Computed values

With HSE, we obtain for tetragonal LaTi₂AlC in #123 a lowest zone-centre optic mode frequency (negative when imaginary) of -192.5 cm^-1.

Calculations on rhombohedral FeAuF₆ in #148 ((101̄0)-plane biaxial strain: +1.6%, cell clamped out of plane) with HSE yield a lowest zone-centre optic mode frequency (negative when imaginary) of 72.48 cm^-1.

Calculations on CaPtPb2O6 in Cmmm (at 2.5 GPa) with GGA-PBEsol yield a lowest zone-centre optic mode frequency (negative when imaginary) of 69.67 cm^-1.

With GGA-PBEsol, we obtain for Cs2NaZnF6 in Fm-3m (at 8 GPa) a lowest zone-centre optic mode frequency (negative when imaginary) of 88.00 cm^-1.

Calculations on Li2MgThTe4 in P2/m with r²SCAN yield a lowest zone-centre optic mode frequency (negative when imaginary) of 48.05 cm^-1, a direction-averaged optical dielectric constant of 7.393 and a polarization-averaged long-wavelength refractive index of 2.719.

With r²SCAN, we obtain for orthorhombic ordered Cs₀.₆Li₀.₄I in #44 a lowest zone-centre optic mode frequency (negative when imaginary) of 25.65 cm^-1, a direction-averaged optical dielectric constant of 3.076 and a polarization-averaged long-wavelength refractive index of 1.754.

With PET-OMAD-S (machine-learned potential), we obtain for tetragonal Ta₄Au in #87 (under biaxial strain of -1% in the (110) plane) a lowest zone-centre optic mode frequency (negative when imaginary) of 94.63 cm^-1.

With GGA-PBEsol, we obtain for CrB-type vanadium monoboride in #63 ((100)-plane biaxial strain: +2.4%, cell clamped out of plane) a lowest zone-centre optic mode frequency (negative when imaginary) of 271.9 cm^-1.

With r²SCAN, we obtain for rhombohedral In₂Al₂PAs₃ in #160 a lowest zone-centre optic mode frequency (negative when imaginary) of 45.03 cm^-1.

With r2SCAN+D3(BJ), we obtain for rhombohedral Ba₃Bi₂O₈ in #166 a lowest zone-centre optic mode frequency (negative when imaginary) of -83.71 cm^-1, a direction-averaged optical dielectric constant of 4.059 and a polarization-averaged long-wavelength refractive index of 2.015.

Calculations on cubic CoAl₂ in #225 (lattice fixed to that of PtAl₂) with r²SCAN yield a lowest zone-centre optic mode frequency (negative when imaginary) of 196.6 cm^-1.

Calculations on trigonal LiInSb in #164 with GGA-PBEsol yield a lowest zone-centre optic mode frequency (negative when imaginary) of 39.92 cm^-1.

Calculations on cubic antiperovskite manganese copper nitride with MACE-MPA-0 (machine-learned potential) (remark: not the ground state) yield a lowest zone-centre optic mode frequency (negative when imaginary) of 147.7 cm^-1.

Calculations on rhombohedral zinc silicon nitride (ZnSiN₂) in #160 (at p = 9 GPa) with GGA-PBEsol yield a lowest zone-centre optic mode frequency (negative when imaginary) of 158.6 cm^-1, a lattice thermal conductivity (κ_xx + κ_yy + κ_zz)/3 at 300 K of 69.12 W/m·K, a lattice contribution to the thermal conductivity normal to the c axis at 300 K of 77.97 W/m·K, a phonon thermal conductivity along the c-axis at 300 K of 51.42 W/m·K and a directionally averaged lattice thermal conductivity at 300 K without isotope scattering of 82.41 W/m·K.

Calculations on YbWF6 in Fm-3m with r²SCAN yield a lowest zone-centre optic mode frequency (negative when imaginary) of 30.04 cm^-1.

With r²SCAN, we obtain for trigonal Ba₂CaS₃ in #164 a lowest zone-centre optic mode frequency (negative when imaginary) of 67.55 cm^-1, a lattice thermal conductivity (κ_xx + κ_yy + κ_zz)/3 at 300 K of 3.495 W/m·K, a lattice contribution to the thermal conductivity normal to the c axis at 300 K of 3.577 W/m·K, a phonon thermal conductivity along the c-axis at 300 K of 3.330 W/m·K and a directionally averaged lattice thermal conductivity at 300 K without isotope scattering of 3.517 W/m·K.

Calculations on tetragonal WPd₃ in #139 (at p = 5 GPa) with GGA-PBEsol yield a lowest zone-centre optic mode frequency (negative when imaginary) of 131.4 cm^-1.

Calculations on Hf2BiN in P63/mmc with GGA-PBEsol yield a lowest zone-centre optic mode frequency (negative when imaginary) of 56.82 cm^-1.

Calculations on tetragonal LaRuSi₃ in #107 with PET-OMat-S (machine-learned potential) yield a lowest zone-centre optic mode frequency (negative when imaginary) of 125.5 cm^-1.

Calculations on HfIrRhIn in I-4m2 with HSE yield a lowest zone-centre optic mode frequency (negative when imaginary) of 124.0 cm^-1.

Calculations on tetragonal NiInSn in #139 with MACE-MPA-0 (machine-learned potential) yield a lowest zone-centre optic mode frequency (negative when imaginary) of 55.79 cm^-1.

With r²SCAN, we obtain for trigonal KAgSnF₆ in #149 a lowest zone-centre optic mode frequency (negative when imaginary) of 10.60 cm^-1, a direction-averaged optical dielectric constant of 2.022 and a polarization-averaged long-wavelength refractive index of 1.422.

With HSE, we obtain for tetragonal Na₂LiTaS₄ in #111 (under uniaxial strain of -2% in the [100] direction) a lowest zone-centre optic mode frequency (negative when imaginary) of 43.14 cm^-1.

With r²SCAN, we obtain for cubic ZnPtAs in #216 a lowest zone-centre optic mode frequency (negative when imaginary) of 123.6 cm^-1 and an electronic mean free path at T = 300 K of 3.266 nm.